Simulation summary

Crystal & Symmetry & Case & Method & Seebeck coefficient at 900 K (doping 1e+18 per cm³) [μV/K] & Seebeck coefficient at 900 K (doping 1e+19 per cm³) [μV/K] & Seebeck coefficient at 900 K (doping 1e+20 per cm³) [μV/K] & Seebeck coefficient at 900 K (doping 1e+21 per cm³) [μV/K] \\
\hline
strontium niobium oxide Sr2Nb2O7 & C2/m & electrons & r2SCAN + spin-orbit coupling & -787 & -589 & -390 & -186 \\